formula, space group, system, functional, net spin magnetization summed over all Al sites [electrons], net spin magnetization summed over all Ge sites [electrons], net spin magnetization summed over all N sites [electrons]
wurtzite AlN, P63mc, "Ge on Al's site next to a vacancy of Al, charge 0, spin 1, about C1 symmetry", PBEsol on HSE06 geometries, 0.04, 0.00, 1.95